{"formula": "Si–Si acid hydrolysis of SiH(SiH3)(OH)-SiH3 (silicon cluster model, aqueous, with H3O⁺)", "case": "3 further explicit waters, etchant at 1 mol/L, associative path", "xc": "ωB97M-V/C-PCM//B3LYP-D4", "remark": "this method missed its lab check; a structure keeps a stray imaginary mode; probably too high, as the hydronium must stay beside the bond", "ΔGIM relative to the sum of the isolated reactants (adduct intermediate, T = 25 °C) [kJ/mol]": 42.7}